First-principles data

r2SCAN+rVV10 gives C18H18ClNOS (P-1) a distance between the nearest carbon and hydrogen atoms of 1.08 Å, a distance between the nearest carbon and oxygen atoms of 1.24 Å, a distance between the nearest carbon and nitrogen atoms of 1.32 Å, a distance between nearest carbon atoms of 1.39 Å, a distance between the nearest carbon and chlorine atoms of 1.74 Å and a distance between the nearest carbon and sulfur atoms of 1.76 Å.

r2SCAN predicts that Sr4AlSn3 (Pmm2) has a colour parameter L* of 73, a color coordinate a* of -5, a CIELAB b* of 2 and a CIELAB chroma C* of 5.

r2SCAN gives Ba₅Ga₅Pb (P6̄m2, hexagonal) an imaginary part of the interband dielectric function at 0.5 eV of 11, an imaginary part of the interband dielectric function at 0.75 eV of 17, an imaginary part of the interband dielectric function at 1 eV of 23, an imaginary part of the interband dielectric function at 1.25 eV of 28, an imaginary part of the interband dielectric function at 1.5 eV of 22 and an imaginary part of the interband dielectric function at 2 eV of 21.

r2SCAN shifted to the HSE06 gap gives BaZnOSe (Cmcm) a refractive index in the long-wavelength limit of 2.23, an electronic part of the relative permittivity (εel) of 4.99, an index of refraction at 589 nm of 2.33, a long-wavelength birefringence of 0.178, an optical birefringence at 589 nm of 0.221 and a constringence of 17.